Calculations on the (11-20) surface of SrLaAsS (R3m) (6.5 Å film) with SCAN yield an electron affinity of 2.90 eV.
Calculations on Br substituting for S in Na2Al2SSe3 (C2) (1 in 6) with r²SCAN yield a lattice constant a of 11.66 Å, a lattice constant b of 6.494 Å, a lattice constant c of 6.525 Å, a mean distance from the doped site to its 2 nearest neighbours of 2.610 Å and a change in volume per atom of 1.860 %.
Calculations on a neutral N vacancy in Mn2AuN (R-3m) (28-atom cell) with HSE yield a density of states within about 0.4 eV of the Fermi level of 0.289 states/eV per atom, a spin polarisation near the Fermi level of 24.27 %, a net spin moment of the cell of 57.01 μB and a largest spin moment on one atom of 3.974 μB.
With r2SCAN+D3(BJ), we obtain for GeMgO8P2 (C2/m) a calculated widest gap near the Fermi level of 4.364 eV and a calculated gap between filled and empty levels of 4.364 eV.
With r2SCAN+D3(BJ), we obtain for a sheet of HfSe2 (hafnium selenide) (R-3m) (4L) an electron affinity of 5.09 eV.
With GGA-PBEsol, we obtain for the (0001) surface of Cr-Fe compound Cr3Fe (R-3m) (4.0 Å thin film) a work function of 4.11 eV.
Calculations on neutral Cd on the La site (Cd_La) in La3CdAlS7 (lanthanum cadmium aluminum sulfide) (P63) (relative to the pure elements, supercell of 24 atoms) with GGA-PBEsol yield a formation energy of 6.17 eV.
Calculations on the (110) surface of Ti2Ni3Si4 (titanium nickel silicide) (Cmce) (9.4 Å thin film) with r²SCAN yield a density of states within about 0.2 eV of the Fermi level of 0.419 states/eV per atom.
Calculations on a neutral Ga vacancy (V_Ga) (site 2 of 3) in Mg-Pd-Ga compound Mg2PdGa8 (P4/mmm) (33-atom supercell) with r²SCAN yield a mean outward shift of the defect site's first shell of neighbours of -0.045 Å and a largest shift of a host atom of 0.529 Å.
With MS1, we obtain for As5Sc6Te (C2/m) a density of states within about 0.4 eV of the Fermi level of 0.211 states/eV per atom.
With GGA-PBEsol, we obtain for NbO11PbTaV2 (R3m) a calculated band gap of 2.42 eV.
With PET-OMat-S (machine-learned potential), we obtain for the Ag-Ni-Sn compound AgNi4Sn (F-43m) a formation energy of 0.03 eV/atom.
Calculations on the (110) surface of Sc-Hf-Rh-Co compound ScHfRhCo (F-43m) (11.2 Å thin film) with r²SCAN yield a density of states within about 0.2 eV of the Fermi level of 0.505 states/eV per atom, a spin polarisation near the Fermi level of 5.01 % and a largest spin moment on one atom of 1.405 μB.
Calculations on WTi2VO8 (tungsten titanium vanadium oxide) (Cmmm) with r²SCAN (remark: not the ground state) yield a formation energy of -2.87 eV/atom.
Calculations on a neutral In vacancy (V_In) (site 2 of 2) in Y3Sc3In2N8 (yttrium scandium indium nitride) (P2/m) (relative to the pure elements, supercell of 32 atoms) with r²SCAN yield a formation energy of 6.09 eV.
Calculations on the (100) surface of Ta-Fe-Co compound Ta4FeCo (I422) (12.1 Å thin film) with SevenNet-0 (machine-learned potential) yield a surface energy of 2.83 J/m2.
Calculations on a Sn dopant on an As site (Sn_As) (5-fold site) in LaIrPdAs2 (lanthanum iridium palladium arsenide) (P4/nmm) (substituted fraction x = 1/16) with r2SCAN+rVV10+SOC (remark: doubtful: the differences between the cells may be largely numerical noise or rounding) yield a density of states within about 0.4 eV of the Fermi level of 0.430 states/eV per atom.
Calculations on a neutral Mg vacancy in MgZn2S2Te (P3m1) (54-atom cell) with r2SCAN+D3(BJ)-ATM (remark: doubtful: the moment doesn't fit the electron count, so bands are partly filled on this k-mesh) yield a net spin moment of the cell of 0.828 μB and a largest spin moment on one atom of 0.067 μB.
With r²SCAN, we obtain for a (10-10) film of Mg-Pd-Ga compound MgPdGa (with a thickness of about 8 Å, orientation given in the ordered crystal's own axes) a work function of 4.25 eV.
With PET-OMat-S+D3(BJ) (machine-learned potential), we obtain for Sn2PtS6 (tin platinum sulfide) (R-3) (remark: doubtful: it relaxed to a cell whose proportions differ from the given one's by over 8%) a shear modulus (Hill average) of 26.51 GPa, a Young's modulus (Hill average) of 65.04 GPa, an elastic constant C11 of 148.9 GPa, an elastic constant C12 of 35.92 GPa, an elastic constant C13 of 21.00 GPa and an elastic constant C33 of 26.42 GPa.
With LDA, we obtain for a neutral Au vacancy (V_Au) (site 4 of 7) in Au14CuGe (gold copper germanide) (Amm2) (relative to the pure elements, supercell of 32 atoms) (remark: doubtful: it includes the strain energy of another functional's geometry) a formation energy of 0.80 eV.
Calculations on a W dopant on a Ta site (W_Ta) in SrTa3O6 (strontium tantalum oxide) (R3m) (substituted fraction x = 1/15) with r²SCAN yield a substitution energy of 2.20 eV.
With GGA-PBEsol, we obtain for neutral Ge on the Si site (Ge_Si) (site 2 of 5) in CGe2Si5 (P3m1) (relative to the pure elements, supercell of 32 atoms) a formation energy of 0.08 eV.
With HSE, we obtain for neutral Mg on the Sc site (Mg_Sc) in Mg-Sc-Al compound MgSc2Al9 (P4/mmm) (48-atom supercell) a density of states within about 0.4 eV of the Fermi level of 0.309 states/eV per atom.